| Compound | System | Functional | Remark | Quadrupole coupling C_Q of ¹⁷O [MHz] | Field-gradient asymmetry η |
|---|---|---|---|---|---|
| low-density a-InGaZnO₄ model with ρ = 4.75 g·cm⁻³ | O atom (bonded to 1 Ga and 2 Zn at 1.81 to 1.92 Å), pristine, quenched model 5 | r2SCAN | such values missed their lab check; a learned potential made the glass | 6.11 | 0.17 |